With r²SCAN+D3(BJ), we obtain for Sc2In4TeS7 (space group Pm) a computed band gap of 0.00 eV.

Calculations on the (100) surface of HgTlCl (space group P4/nmm) (4.4 Å film) with PBEsol yield a surface energy of 0.18 J/m².

With PBEsol, we obtain for a neutral native copper interstitial (Cu(i)) in Al7Cu2Y2La (space group C2/m, no. 12) (supercell of 36 atoms) a density of states within about 0.4 eV of the Fermi level of 0.387 states/eV per atom.

With r²SCAN+D3(BJ)-ATM, we obtain for the (100) ZnCd2Mg2S5 surface (space group Imm2, no. 44) (t_film = 6.0 Å) an ionization energy of 6.10 eV.

With r2SCAN, we obtain for Y5Au4Al (space group P4/mmm) a density of states within about 0.2 eV of the Fermi level of 0.512 states/eV per atom.

With BEEF-vdW, we obtain for As2SeSBr2 (space group Pm) a volume of 29.1 Å³ per atom.

With PBEsol, we obtain for silver on the copper site (Ag(Cu)) in NiCu2AsS4 (space group I-42m, no. 121) (sublattice concentration 1/8) a substitution energy of 0.67 eV.

With HSE06, we obtain for SrMgZnF6 (space group P312) (remark: doubtful: it includes the strain energy of another functional's geometry) an energy of mixing from SrZn2F6 and SrMg2F6 in the P-31m structure of 0.509 meV/atom.

Calculations on Sn2Ca (space group R-3m, no. 166) with r2SCAN yield a lattice constant a of 4.463 Å, a lattice constant c of 16.47 Å, a density of 4.866 g/cm³, a mean distance to the nearest neighbour of 3.041 Å and a shortest distance between two atoms of 2.908 Å.

With r²SCAN+rVV10, we obtain for rhodium on the aluminum site (Rh(Al)) (site 2 of 2) in Al2CaO4 (space group P21/m, no. 11) (sublattice concentration 1/8) a computed widest gap near the Fermi level of 3.115 eV and a computed gap between filled and empty levels of 3.115 eV.

With PBEsol, we obtain for antimony on the tin site (Sb(Sn)) (4-fold site) in Sn4AgPt2 (space group R-3m, no. 166) (sublattice concentration 1/16) a density of states within about 0.4 eV of the Fermi level of 0.360 states/eV per atom.

With r2SCAN, we obtain for arsenic on the silicon site (As(Si)) (site 2 of 2) in Mg2Si (space group P-62m, no. 189) (sublattice concentration 1/18) a density of states within about 0.4 eV of the Fermi level of 0.185 states/eV per atom.

With PBEsol, we obtain for a neutral rhodium-on-titanium antisite defect (Rh(Ti)) in RhTiP (space group P31m, no. 157) (27-atom cell, chemical potentials of the pure elements) a formation energy of 1.86 eV.

With HSEsol, we obtain for a neutral palladium vacancy (V(Pd)) (site 2 of 3) in Sr2Pd4GeBi3 (space group P-4m2, no. 115) (supercell of 30 atoms) a density of states within about 0.4 eV of the Fermi level of 0.432 states/eV per atom.

With r2SCAN, we obtain for In3Sc3Sb2Te4 (space group P-1, no. 2) a density of states within about 0.4 eV of the Fermi level of 0.261 states/eV per atom.

With r2SCAN, we obtain for a neutral boron-on-arsenic antisite defect (B(As)) (site 1 of 2) in B3N2As (space group P3m1, no. 156) (48-atom cell, chemical potentials of the pure elements) a formation energy of -3.08 eV.